Computed values

With DFT (LDA), we obtain for the (010) face of Bi3AsTe3 (P21/m) (thickness t = 4.3 Å) (remark: doubtful: it includes the strain energy of another functional's geometry) an E_surf of 0.32 J/m2.

Calculations on the (001) surface of FeNi2 (I41/amd) (10.5 Å film) with DFT (r2SCAN) yield an E_surf of 2.46 J/m2.

With DFT (LDA), we obtain for the (001) surface of Al12Si (Im-3) (3.8 Å film) (remark: doubtful: it includes the strain energy of another functional's geometry) an E_surf of 1.07 J/m2.

Calculations on the (110) face of Fr2Te3 (Cmc21) (thickness t = 6.9 Å) with rMS-RPBEl (remark: doubtful: it includes the strain energy of another functional's geometry) yield an E_surf of 0.05 J/m2.